Calculated properties

La$_{2}$BiNiO$_{6}$ in P2$_{1}$/c was studied in r2SCAN+U (remark: without LO-TO splitting), where its maximum zone-center phonon frequency (no LO-TO splitting) equals 526 1/cm.
Within r2SCAN, olivine-type lithium lutetium silicate (remark: without LO-TO splitting) is found to have a maximum zone-center phonon frequency (no LO-TO splitting) of 1049 1/cm.